Computed values

| Crystal | System | Theory | Remark | log10 uptake rate on Pt(111) minus log10 uptake rate on Si<sub>3</sub>N<sub>4</sub> at 150 °C | log10 uptake rate on Pt(111) minus log10 uptake rate on Si<sub>3</sub>N<sub>4</sub> at 250 °C | log10 uptake rate on Pt(111) minus log10 uptake rate on Si<sub>3</sub>N<sub>4</sub> at 350 °C |
|---|---|---|---|---|---|---|
| bare Pt(111) vs. amorphous Si<sub>3</sub>N<sub>4</sub>, NH<sub>2</sub> and NH densities 4.3 and 4.3 nm⁻² | initial uptake of tris(acetylacetonato)ruthenium with no inhibitor, precursor supplied at 10 Pa | transition-state theory on r²SCAN+rVV10 (no better than guessing on published processes) | this method missed its lab check on sticking probabilities; first steps on ideal surfaces, not a film's selectivity; one patch of a glass that a learned potential made; the slab has a lower form; this approach missed its lab check on selectivity; uptake on Pt(111) may be too high | 14.2 | 13.0 | 12.1 |